Calculated properties

r2SCAN+rVV10 run on triclinic C6H7K2NO9S [P-1, No. 2] finished: N 2p electron count per atom (filled states) = 1.9, DOS-weighted average of E − E_VBM over occupied N 2p states = -8.08 eV, H 1s electron count per atom (filled states) = 0.5, DOS-weighted average of E − E_VBM over occupied H 1s states = -6.51 eV, S 3p electron count per atom (filled states) = 1.3, DOS-weighted average of E − E_VBM over occupied S 3p states = -7.12 eV
r²SCAN run on monoclinic La2RhAg [P21/m, No. 11] finished: La 5d electron count per atom (filled states) = 2.1, occupied La 5d band center relative to the Fermi level = -1.98 eV, La 4f electron count per atom (filled states) = 0.2, occupied La 4f band center relative to the Fermi level = -1.95 eV, Rh 4d electron count per atom (filled states) = 8.3, occupied Rh 4d band center relative to the Fermi level = -2.54 eV
r²SCAN run on monoclinic ZrO2 [P21/c] finished: Zr 4d electron count per atom (filled states) = 1.7, DOS-weighted average of E − E_VBM over occupied Zr 4d states = -3.26 eV, O 2p electron count per atom (filled states) = 4.9, DOS-weighted average of E − E_VBM over occupied O 2p states = -2.26 eV
r²SCAN run on tetragonal MgZr2Ga2 [P4/mbm, No. 127] finished: Zr 4d electron count per atom (filled states) = 3.2, occupied Zr 4d band center relative to the Fermi level = -1.78 eV, Ga 4s electron count per atom (filled states) = 1.1, occupied Ga 4s band center relative to the Fermi level = -6.84 eV, Ga 4p electron count per atom (filled states) = 2.6, occupied Ga 4p band center relative to the Fermi level = -2.51 eV
r²SCAN run on MnCo4Al3 [Pmmm] finished: Mn 3d electron count per atom (filled states) = 5.7, occupied Mn 3d band center relative to the Fermi level = -2.38 eV, Co 3d electron count per atom (filled states) = 8.0, occupied Co 3d band center relative to the Fermi level = -1.84 eV, Al 3p electron count per atom (filled states) = 2.4, occupied Al 3p band center relative to the Fermi level = -4.08 eV
r²SCAN run on monoclinic Y6CSe3S2 [C2/m, No. 12] finished: Y 4d electron count per atom (filled states) = 2.1, C 2p electron count per atom (filled states) = 3.4, occupied C 2p band center relative to the Fermi level = -2.65 eV, Se 4p electron count per atom (filled states) = 4.7, occupied Se 4p band center relative to the Fermi level = -4.67 eV, S 3p electron count per atom (filled states) = 4.6
r2SCAN+rVV10 run on 2Ha-tantalum diselenide finished: Ta 5d electron count per atom (filled states) = 3.9, Se 4p electron count per atom (filled states) = 4.3, DOS-weighted average of E − E_VBM over occupied Se 4p states = -2.98 eV
r2SCAN+rVV10 run on orthorhombic KAc2I7 [Cmmm, No. 65] finished: K 3p electron count per atom (filled states) = 6.0, DOS-weighted average of E − E_VBM over occupied K 3p states = -14.34 eV, Ac 6d electron count per atom (filled states) = 1.8, Ac 5f electron count per atom (filled states) = 0.5, DOS-weighted average of E − E_VBM over occupied Ac 5f states = -2.30 eV, I 5p electron count per atom (filled states) = 5.3